DFT results

formula  symmetry  system  method  remark  calculated band gap [eV]
GaBAs₂  P4̄m2  -2% isotropic strain within the (001) plane  PBEsol0  doubtful: the step to a band edge, which was taken from another method's bands, may not hold here  1.23